Computed values

compound, system, functional, remark, reaction threshold energy from thermochemistry at 0 K [eV]
the gas-phase ion-pair formation e⁻ + NbCl5(thf) → NbCl4(thf)⁺ + Cl⁻ + e⁻, thf: tetrahydrofuran, r2SCAN-D4//ωB97X-D3(BJ), not checked against measurements, 6.43